Computed values

Task: estimate the rev-vdW-DF2 result for SiICH3(ads) → CH3(ads) + SiI(ads) on Mo5Si3(110) with Si termination.
Answer: C-Si distance in the transition state (breaking bond) 2.27 Å, magnitude of the transition state's imaginary frequency (rigid slab) 272 cm-1, net Bader charge on the adsorbate in the transition state -0.50 e and zero-point correction to the forward barrier -0.05 eV

Task: estimate the rev-vdW-DF2 result for the splitting of SiH3CH3* into CH3* and SiH3* on the silicon-terminated (10-12) face of TaSi2 already carrying 17.7 adsorbed tantalum atoms per square nanometer (in-plane cell area 1.53 nm²) (remark: the layer has a lower arrangement that the search missed; the barrier may be too high, as the path starts above the reactants' lowest state).
Answer: C-Si distance in the transition state (breaking bond) 2.52 Å, magnitude of the transition state's imaginary frequency (rigid slab) 194 cm-1, net Bader charge on the adsorbate in the transition state -1.25 e and zero-point correction to the forward barrier -0.06 eV